DFT results

According to HSE12s, V2RuIrRh8 (C2/m, #12) (applied [100]–[010] shear of +1.2%) has a DOS near E_F (about ±0.4 eV) of 0.597 states/eV per atom.
According to DFT-r2SCAN, antiperovskite Sr3SnO (Pm-3m) (-2% biaxial strain in the (001) plane) has a density of 4.972 g/cm^3, a mean nearest-neighbour distance of 2.750 angstrom, a distance from tin to the closest atom in its first coordination shell of 3.571 angstrom, a first-shell Sn bond distance (max.) of 3.627 angstrom and a strain along the (001) plane normal of 1.042 %. Experimentally, unstrained Sr3SnO (perovskite type, Pm-3m) has a density of 4.78 g/cm³.